DFT (r2SCAN) run on Sc₄SnC₂Bi (P-6m2) finished: interband ε2 averaged over 800–2500 nm = 22
r2SCAN+rVV10 run on Ba₂RuIrSi₂ (P-4m2) finished: interband ε2 averaged over 800–2500 nm = 16
DFT (r2SCAN) run on Sr2Pd6AuGe (C2/m) finished: interband ε2 averaged over 800–2500 nm = 22
DFT (r2SCAN) run on Sc₆AgZn₅ (Cmmm) finished: interband ε2 averaged over 800–2500 nm = 13
DFT (r2SCAN) run on Sr2Zn3GaGe4 (P-4m2) finished: interband ε2 averaged over 800–2500 nm = 14
DFT (r2SCAN) run on CrFe₂Ir (I-4m2) finished: interband ε2 averaged over 800–2500 nm = 38
DFT (r2SCAN) run on Y2TaIr4Ge3 (P-4m2) finished: interband ε2 averaged over 800–2500 nm = 25
r2SCAN+rVV10 run on AgTeSe₂ (Pmn2₁) finished: interband ε2 averaged over 800–2500 nm = 6.1
DFT (r2SCAN) run on Zr₂CrPd (P4/mmm) finished: interband ε2 averaged over 800–2500 nm = 32
DFT (r2SCAN) run on NbRu₃Al₂ (P4/mmm) finished: interband ε2 averaged over 800–2500 nm = 9.8
DFT (r2SCAN) run on ZrNiC (P-62m) finished: interband ε2 averaged over 800–2500 nm = 30
DFT (r2SCAN) run on Sc3Zr3TiN8 (R-3m) finished: interband ε2 averaged over 800–2500 nm = 0.69